Calculated properties

Crystal & Case & Theory & Remark & Shortest nonbonded Ge···Cl distance between adsorbate Ge and surface Cl [Å] & Largest adsorption-induced change in Ge-H bond length [Å] \\
\hline
GeH$_{4}$ on (2×1) Si$_{0.5}$Ge$_{0.5}$(100) with the dimer dangling bonds saturated by chlorine, one Cl per dimer atom & associative (non-dissociative) adsorption at 0.82 nm⁻² & r2SCAN+rVV10 & one random arrangement of the alloy & 3.68 & 0.002 \\